{"formula": "Rh2O3(II)-type In₂O₃(100) surface", "xc": "the study of adsorption in HSE06 (starting from r2SCAN's structures)", "ΔE_ads(OH) at the HSE06 level [eV]": 1.82}
{"formula": "PtVO₄", "sg": "I4₁md, tetragonal", "xc": "r2SCAN+U+rVV10", "net magnetic moment μ [Bohr magnetons per atom]": 0.00}